First-principles data

Crystal  Space group  Method  Result
Rh₄Sc₃Y  R3̄m, no. 166  r²SCAN  mean Bader charge (Y) 1.60 e; mean Bader charge (Sc) 1.57 e; mean Bader charge (Rh) -1.58 e
Sc6SnP2S3  C2/m  r²SCAN  mean Bader charge (Sc) 1.65 e; mean Bader charge (Sn) -1.54 e; mean Bader charge (P) -1.88 e; mean Bader charge (S) -1.52 e
F₇SiYb  P2₁, no. 4  r²SCAN  mean Bader charge (Yb) 2.42 e; mean Bader charge (Si) 3.43 e; mean Bader charge (F) -0.84 e
Ba₂BiCoO₅  Cmc2₁, no. 36  r2SCAN+U  mean Bader charge (Ba) 1.56 e; mean Bader charge (Bi) 1.80 e; mean Bader charge (Co) 1.54 e; mean Bader charge (O) -1.29 e
C₃Nb₂P₃Ta₄  C2/c, no. 15  r²SCAN  mean Bader charge (Ta) 1.70 e; mean Bader charge (Nb) 1.51 e; mean Bader charge (C) -1.95 e; mean Bader charge (P) -1.33 e
In₃La₂Si  Pmm2, no. 25  r²SCAN  mean Bader charge (La) 1.40 e; mean Bader charge (In) -0.60 e; mean Bader charge (Si) -1.01 e
GeRb₂S₃  C2/m, no. 12  r2SCAN+rVV10  mean Bader charge (Rb) 0.83 e; mean Bader charge (Ge) 1.41 e; mean Bader charge (S) -1.02 e
Ca₂Sb₄Sc₃  P2₁/c, no. 14  r2SCAN+rVV10  mean Bader charge (Ca) 1.38 e; mean Bader charge (Sc) 1.49 e; mean Bader charge (Sb) -1.81 e